At the r2SCAN ΔSCF on r2SCAN+rVV10 geometries level, an I atom (bonded to Ti; accepting an H bond from O; one of 2 alike) of intact adsorbed TiI4 on amorphous SiO2 with 4.1 OH groups/nm² (coverage 0.69 per nm²) (remark: not checked against measurements; one small patch, and a learned potential made the glass; the surface is metastable, as it has a lower form) shows a core-level I 3d5/2 binding-energy shift (relative to I bonded to Ti in gaseous titanium tetraiodide) of -1.40 eV, an initial-state part of the I 3d5/2 shift (relative to I bonded to Ti in gaseous titanium tetraiodide) of -0.76 eV and a final-state (screening) part of the I 3d5/2 shift (relative to I bonded to Ti in gaseous titanium tetraiodide) of -0.64 eV. According to r2SCAN+rVV10, a 2-atom In cluster on bare MgO(100) (lowest flat-lying form) has a minimum In-In interatomic distance in the cluster of 3.00 Å, a distance to the nearest surface O atom of 2.44 Å, an overall charge state of the cluster from Bader charge analysis of -0.09 e, a ms of the cluster (Hirshfeld, net) of 1.4 μB and an E_adh, frozen free-cluster reference (positive = bound) of 1.62 eV. According to r2SCAN+rVV10//rev-vdW-DF2, the surface reaction HCOOH_ads → CHOH_ads + O_ads on single-crystal Co(0001) (remark: not checked against measurements) has an energy of reaction with all species adsorbed separately of -0.03 eV. At the ωB97X-D3(BJ) level, the transition state of the gas-phase abstraction Cu(iPr-amd) + H → Cu(CH3CH(CH3)NC(CH3)NC(CH3)CH3) + H2 (doublet path; iPr-amd: N,N'-diisopropylacetamidinate) shows a modulus of the imaginary frequency ω‡ of 769 cm-1, a copper–hydrogen interatomic distance for the additional bond joining the reactants of 1.58 Å, a Mayer bond order of the additional Cu–H bond between the two reactants of 0.58, a sum of Hirshfeld charges on the atoms of the first reactant of 0.10 e and a Nα − Nβ on the first reactant fragment of 0.87. At the HISS level, interstitial hydrogen near the interface of a pseudomorphic Si0.5Ge0.5 layer on Si(001) (7.4 Å into the Si0.5Ge0.5 from interface 1, bonded to 1 Ge + 1 Si at charge +1, bonded to 1 Si at charge -1) (remark: one site in one model; shallow levels aren't counted) shows a stable charge state at the VBM of Si0.5Ge0.5 of 1 e and a thermodynamically stable charge state at EF = E_CBM in Si0.5Ge0.5 of -1 e. At the r2SCAN with half a core hole level, an O atom (neighbours Zn at 1.89 Å (which has 4 O), Ga at 1.90 Å (5 O), In at 2.26 Å (6 O), In at 2.29 Å (6 O)) in a-In–Ga–Zn–O with cation ratio In:Ga:Zn = 1:2:1 (defect-free, quenched sample 2, rearranged to a lower form, 1 eV broadening, energy scale calibrated to ZnO's measured peak) (remark: such values missed their lab check; a learned potential made the glass) shows an O K-edge XANES onset energy at σ = 0.25 Mb of 532.04 eV, an E_centroid (O K-edge XAS, 528–548 eV) of 539.01 eV, an O K-edge NEXAFS peak position (1st of 5) of 535.4 eV, an energy of the 2nd of 5 peaks in the O K-edge XANES of 537.2 eV, a position of the 3rd of 5 oxygen K-edge X-ray absorption peaks of 539.3 eV and a position of the 4th of 5 absorption peaks at the O K edge of 541.4 eV. According to rev-vdW-DF2, the reaction SiCl2SiCl3* → SiCl3* + SiCl2* on Si-terminated tetragonal MoSi2(112) precovered with 7.3 N per nm² (1.24 nm² cell) (remark: this method missed its lab check on clean surfaces' barriers; the surface itself rearranges; the layer rearranges into a lower form than its reference; the layer has a lower arrangement that the search missed; may include a further rebuilding of the surface; a lower path, on which other bonds change too, may exist) has an activation energy of the reverse reaction from the separately adsorbed products of 1.47 eV. According to rev-vdW-DF2, the decomposition of chemisorbed or physisorbed CH3C(CH2)CH3 to surface-bound CH3C(CH2)CH2 and H on Al/Sc-terminated Al3Sc(111) has a dTS(C-H), breaking bond of 1.52 Å, a magnitude of the imaginary frequency at the transition state in the rigid-slab approximation of 957 cm-1, a net QTAIM charge on the adsorbate in the transition state of -1.08 e and a ΔZPE‡ (forward) of -0.17 eV. According to ωB97M-V//ωB97X-D3(BJ), the gas-phase dissociation SbMe2(NCO)⁺ → SbMe(NCO) + CH3⁺ (remark: not checked against measurements) has an E_diss at 0 K of 3.71 eV. At the DFT (r2SCAN) level, the [010](101) symmetrical tilt boundary in rutile-type SnO2 (remark: not checked against measurements) shows a work of separation per unit area of 3.35 J m-2. At the rev-vdW-DF2//r2SCAN+rVV10 level, the reaction O-H* + Hf(MeCp)2Me(OMe) → O-Hf(MeCp)2Me* + MeOH (Hf(MeCp)2Me(OMe) = methoxo(methyl)bis(methylcyclopentadienyl)hafnium) at a full inhibitor layer of aniline (bound by aniline + OH* → C6H6N* + H2O; 4.2 per nm²), less one molecule per cell, on amorphous HfO2 with 6.7 OH/nm² (1.19 nm² cell) (remark: not checked against measurements; a surface atom is drawn up, over an unknown barrier; an unconfirmed saddle; one patch of a glass that a learned potential made) shows an ETS relative to the separated reactants of 1.34 eV, a barrier height measured from the adsorbed state of 2.07 eV and an ETS(inhibited) − ETS(uninhibited), each at its best site of 1.83 eV. According to ωB97M-V/SMD//B3LYP-D4, the first transition state in the aqueous cleavage of the Ge-H bond of Ge(SiH3)2F-H (a cluster model of SiGe) by OH⁻ (3 further explicit waters, etchant at 1 mol/L, associative path; at this point: Ge-O forms and 2 H transfers) has a Wiberg bond index of the Ge–H bond to the leaving group of 0.94, an IAO charge on the central Ge atom of 0.53 e, an intrinsic atomic orbital (IAO) charge of the departing hydrogen of -0.08 e and a Wiberg bond order (WBO) of the forming germanium–oxygen bond of 0.15. At the transition-state theory on r2SCAN+rVV10 level, (1,3-cyclohexadiene)(p-cymene)ruthenium adsorbed on a full inhibitor layer of butanethiol (bound by BuSH → C4H9S* + ½ H2; 5.7 per nm²), less one molecule per cell, on clean Ru(0001) surface (1.57 nm² cell) (remark: not checked against measurements; with estimated vibrations) shows a kB T² d ln k_des/dT for molecular desorption at 250 °C of 0.67 eV, a log10 A (s⁻¹), molecular desorption, 250 °C of 18.9, a log10 of the rate constant for non-dissociative desorption in s⁻¹ at 150 °C of 10.9 and a log10 of the rate constant for non-dissociative desorption in s⁻¹ at 250 °C of 12.4. At the r2SCAN on r2SCAN+rVV10 geometries level, a free-standing (111) film of 5 cation layers cut from monoclinic (P21/c) ZrO2 (with 3 H2O taken up on each face per 49 Å² cell) (remark: not checked against measurements) shows an energy with respect to the bulk monoclinic (P21/c) phase and isolated H2O at 0 K of 10.0 meV per cation. At the LAK on r2SCAN geometries level, a Zn atom (bonded to 4 O; 2.67 Å from the defect) at an O vacancy holding one H (charge +1; as H on metal; the missing O was bonded to 1 In, 1 Ga and 1 Zn; nearest metals Ga at 2.0 Å, In at 2.1 Å, Zn at 2.7 Å, In at 3.1 Å and Ga at 3.4 Å) in amorphous InGaZnO4 (cooled at 270 K/ps) (remark: such values missed their lab check; a learned potential made the glass; the sign means little, as η is near 1) shows a C_Q (e²qQ/h) of ⁶⁷Zn of -27.1 MHz. According to B3LYP-D4/C-PCM, the intermediate in the aqueous oxidation of the Si-H bond of SiH(SiH3)2-H (a cluster model of silicon) by HO2⁻ (3 further explicit waters, etchant at 1 mol/L, multistep oxidation; at this point: adduct) has a Si-H bond distance (bond to the leaving group) of 1.563 Å, a new Si–O bond length of 1.988 Å and an angle between the newly formed bond and the leaving-group bond of 175 degrees. At the PBEsol on r2SCAN geometries level, Ag diffusion via vacancies in tantalum nitride TaN in P-6m2, hexagonal (on Ta's site, paired with a vacancy of Ta) (remark: the same calculation in r2SCAN missed its lab check) shows an Ea for diffusion at constant cv of 2.52 eV. According to rev-vdW-DF2//r2SCAN+rVV10, the reaction O-[C3H9Si]* + MoCl5 → O-MoCl4* + [C3H9Si]Cl at a full inhibitor layer of (dimethylamino)trimethylsilane (bound by SiMe3(NMe2) + H* → SiC3H9* + C2H7N; 2.7 per nm²) on W native oxide, modeled as a-WO3 with 4.1 OH/nm² (1.46 nm² cell) (remark: not checked against measurements; a surface atom is drawn up, over an unknown barrier; one patch of a glass that a learned potential made) has a reaction energy to the adsorbed products, relative to the separated reactants of 0.92 eV and a ΔEr for non-interacting reactants going to non-interacting products of 0.97 eV. According to HSE06 on r2SCAN geometries, an O atom (bonded to 3 Ga; 3.75 Å from the defect) at interstitial H (charge +1; as a hydroxyl; nearest metals Ga at 2.4 Å, Zn at 2.5 Å, Zn at 2.5 Å, Ga at 2.7 Å and Ga at 2.8 Å) in Ga-Zn-O in the amorphous phase (Ga:Zn at. ratio 2:1) (remark: such values missed their lab check; a learned potential made the glass) has a ¹⁷O C_Q of 6.36 MHz. At the PBEsol ΔSCF on r2SCAN+rVV10 geometries level, an I atom (bonded to Si; one of 3 alike) of intact adsorbed SiI4 on pristine NiAl (110) facet (coverage 1.08 per nm²) (remark: not checked against measurements; at best metastable, as a reacted form is lower) shows a ΔBE(I 3d5/2) vs. I bonded to Si in SiI4(g) (adsorbate-free surface work function Φ added) of -1.75 eV. At the transition-state theory on PBE0-D3(BJ) level, the gas-phase reaction BF3 + H2O → BF2(OH) + HF (remark: not checked against measurements; the barrier from the reactants' complex may be much higher) shows a log10 of the pseudo-first-order rate constant in s⁻¹ at 100 Pa of co-reactant and 200 °C of -3.7, a log10 of the pseudo-first-order rate constant in s⁻¹ at 100 Pa of co-reactant and 300 °C of -2.5 and a log10 of the pseudo-first-order rate constant in s⁻¹ at 100 Pa of co-reactant and 400 °C of -1.7. According to HISS, interstitial N in diamond cubic Si in Fd-3m (net spin 0 μB at charge +1 and 1 μB at charge 0) (remark: such values missed their lab check) has an E(q = +1, Req of q = 0) − E(q = +1, Req of q = +1) of 0.19 eV, an electron–phonon coupling strength (Huang–Rhys factor) in charge state +1, from the geometry of charge state 0 of 8.1, an effective phonon energy ħΩ in charge state +1, along the +1/0 configuration coordinate of 23 meV, an E(q = 0, Req of q = +1) − E(q = 0, Req of q = 0) of 0.10 eV, an electron–phonon coupling strength (Huang–Rhys factor) in charge state 0, from the geometry of charge state +1 of 4.3 and an effective phonon energy ħΩ in charge state 0, along the +1/0 configuration coordinate of 24 meV. At the DD-RSH-CAM level, a Ni interstitial in 3C-GaP (remark: a lower state may be missing; this method missed its lab check on levels) shows an emission linewidth at room temperature for electron capture by the +2 charge state of 0.23 eV. At the r2SCAN+rVV10 level, the etch step (*Ge)2(*GeH)GeF + HF(g) + H2O(g) → (*Ge)(*GeH)GeF2 + *GeH + H2O(g) (HF breaking the Ge-Ge back bond, with H2O as the proton's relay) on Ge(100)-2×1 with the dangling bond of every dimer atom saturated by one H (1.28 nm² cell) (remark: its k-points omit Γ, so the gap may be too wide) shows an E_LUMO − E_vac of the slab (after the step, any gaseous product desorbed) of -4.05 eV.